DFT results

At the WC level, Pr2PdO4 (space group I4/mmm) (remark: doubtful: the cells may be in different spin or electronic states, so their differences needn't come from the stated change) shows an electronic density of states near the Fermi level (within about 0.2 eV) of 3.712 states/eV per atom.
At the PBEsol level, PbCdS2O6 (space group Pm) (+1% axial strain in the [001] direction) shows a largest Cd–ligand distance in the first coordination shell of 2.472 Å and a mean transverse normal strain of -0.281 %.
According to TPSS, Ti2NbGe6 (space group C222) ((010) in-plane biaxial strain of -2%) has an electronic density of states near the Fermi level (within about 0.2 eV) of 0.330 states/eV per atom and an average in-plane stress (tensile positive) of -7.476 GPa.
According to PBEsol, Cd2ZnS2Se (space group I-4m2) ((001) in-plane biaxial strain of +0.5%) has a theoretical smallest direct gap of 0.951 eV.
According to PBE0@PBE, Mg2ZnO3 (space group Immm) ((010) in-plane biaxial strain of -0.8%) has a theoretical smallest direct gap of 6.044 eV.
At the MACE-MPA-0+D3(BJ) (machine-learned potential) level, InNa2AgO2 (space group I4mm) shows a C44 of 0.70 GPa, a Poisson's ratio (Voigt–Reuss–Hill average) of 0.405, a longitudinal acoustic velocity (polycrystalline average) of 3.249 km/s, an isotropic aggregate VS of 1.299 km/s and a Debye temperature from elastic constants of 171.3 K.
At the PBE level, Sn2CS2 (space group I4/mmm) shows an electronic density of states near the Fermi level (within about 0.2 eV) of 0.269 states/eV per atom.
According to PET-OMat-S (machine-learned potential), TaHf2NbGe4 (space group Pmmm) (remark: without LO-TO splitting) has a top zone-centre optical mode of 251 cm^-1.